PET-MAD-S 1.6 (machine-learned potential) gives AgBr2Cl3Li3Na (space group Imm2) (remark: doubtful: the cell and its end members may not have kept one structure) a mixing enthalpy with respect to Immm Na4AgCl3Br2 and Immm Li4AgCl3Br2 of 12.81 meV per atom.